Calculated properties

Compound, Space group, Case, Functional, "Distance from the Mg atom to its nearest neighbour, S (charge +1) [Å]", "Distance from the Mg atom to its nearest neighbour, S (charge 0) [Å]"
3R-MoS2, R3m, interstitial Mg, DD-RSH-CAM, 2.46, 2.45